Crystal & Space group & System & Functional & Remark & Result \\
\hline
perovskite SrTiO3 with 4 Ba for Sr in 8 formula units & - & one quasi-random cell, (001) film at +2% biaxial strain, space group Ama2 & HSE06 on r²SCAN+rVV10 geometries & not checked against measurements; for one orientation of the dopants & calculated E_g 3.73 eV \\
orthorhombic Rh₄Pb₅ & Fmmm & structure optimized with r2SCAN, axes chosen so that c > b > a & HSE06 + Boltzmann transport with a constant mean free path & not checked against measurements & three-axis-averaged transverse orbital Δρ/ρ(0) at Bℓ = 100 T nm (ℓ the mean free path) 4.8 %; three-axis-averaged transverse orbital Δρ/ρ(0) at Bℓ = 1000 T nm (ℓ the mean free path) 88 %; orbital Δρ/ρ (B ∥ I, three-axis average, Bℓ = 100 T nm) 2.6 %; orbital Δρ/ρ (B ∥ I, three-axis average, Bℓ = 1000 T nm) 31 % \\
elementary step *AlCl + *H → *Al + *HCl over Rh(111) & - & - & harmonic transition-state theory on rev-vdW-DF2 & this method missed its lab check on barriers & log10 of the forward rate constant in s⁻¹ at 200 °C, per site at unit coverages -7.7; log10 of the forward rate constant in s⁻¹ at 300 °C, per site at unit coverages -3.8; log10 of the forward rate constant in s⁻¹ at 400 °C, per site at unit coverages -1.1; 300 °C reverse rate constant per site at unit coverages, log10(k/s⁻¹) 12.9 \\
gaseous MoCl2(PMe3) & - & name: dichloro(trimethylphosphine)molybdenum & ωB97M-V without VV10//ωB97X-D3(BJ) & - & dipole moment 5.57 D \\